First-principles data

When C substituting for Si close to the interface of SiO2 with the polar 4H-SiC surfaces (0.8 Å into the 4H-SiC from interface 1, the Si face, (0001), of 4H-SiC against SiO2, at a site bonded to 3 C + 1 O) is calculated with hybrid DFT (HSE06) (remark: one site in one model), the total spin magnetic moment (q = -1) is 1 μB, the length of the shortest bond formed by the C atom, with C, in the -1 charge state is 1.582 angstrom, the IAO-based partial atomic charge on C at total charge -1 is -0.74 e and the maximum Hirshfeld spin moment on a single atom (C), charge state -1 is 0.50 μB.

When a single Si vacancy in the near-interface region of Si4O5N2 on (001)-oriented Si (8.9 Å into the Si from interface 2, at a site bonded to 4 Si) is calculated with hybrid DFT (HSE06) (remark: one site in one model; the defect moves or rebonds away from this site), the total spin magnetic moment (q = -2) is 0.00 μB and the closest Si–Si distance across the vacancy at charge -2 is 2.46 angstrom.

When interstitial H near the interface of amorphous HfO2 on amorphous InGa3Zn2O8 (4.9 Å into the amorphous InGa3Zn2O8 from interface 1, bonded to 1 O at charge +1, bonded to 1 Ga + 1 Zn at charge -1) is calculated with hybrid DFT (HSE06) (remark: one site in one model; its depth differs with its charge), the total spin magnetic moment (q = +1) is 0.00 μB, the length of the shortest bond formed by the H atom, with O, charge state +1 is 0.970 angstrom and the IAO-based partial atomic charge on H at total charge +1 is 0.38 e.

We ran hybrid DFT (HSE06) on Sn_Se point defect in suspended monolayer 1T-PtSe2 (remark: the spin is unsure; such sites, shapes and spins missed their lab check) and found that its spin magnetic moment per supercell, charge state 0 is 0.0 μB.

When a Si dangling bond (backed by three Si) with added H near the interface of Al2O3 on Si(001) (0.9 Å into the Si from interface 1, the upper (001) face of Si against Al2O3) is calculated with hybrid DFT (HSE06) (remark: one site in one model), the total spin magnetic moment (q = 0) is 0.00 μB.

When an adatom of Ti on free-standing monolayer h-BN is calculated with hybrid DFT (HSE06) (remark: such sites, shapes and spins missed their lab check), the spin magnetic moment per supercell, charge state +2 is 2 μB, the separation between the Ti atom and its closest neighbour, N, for q = +2 is 2.24 angstrom, the atomic charge of Ti by Bader partitioning, total charge +2 is 1.53 e, the spin magnetic moment per supercell, charge state +1 is 3 μB, the separation between the Ti atom and its closest neighbour, N, for q = +1 is 2.38 angstrom and the atomic charge of Ti by Bader partitioning, total charge +1 is 0.98 e.

We ran hybrid DFT (HSE06) on an O vacancy near the interface of Al2O3 on Al0.25Ga0.75N(0001) (3.9 Å into the amorphous Al2O3 from interface 2, the N face, (000-1), of Al0.25Ga0.75N against Al2O3, at a site bonded to 4 Al) (remark: one site in one model) and found that its total spin magnetic moment (q = 0) is 0.00 μB and its closest Al–Al distance across the vacancy at charge 0 is 2.80 angstrom.

We ran hybrid DFT (HSE06) on Hf adatom on free-standing monolayer InSe (remark: the same atoms are lower as another defect; such sites, shapes and spins missed their lab check) and found that its spin magnetic moment per supercell, charge state +2 is 0.0 μB, its separation between the Hf atom and its closest neighbour, Se, for q = +2 is 2.52 angstrom, its out-of-plane height of Hf above the monolayer's outer atomic plane in the +2 charge state is 0.76 angstrom, its atomic charge of Hf by Bader partitioning, total charge +2 is 1.74 e, its spin magnetic moment per supercell, charge state +1 is 1 μB and its separation between the Hf atom and its closest neighbour, Se, for q = +1 is 2.56 angstrom.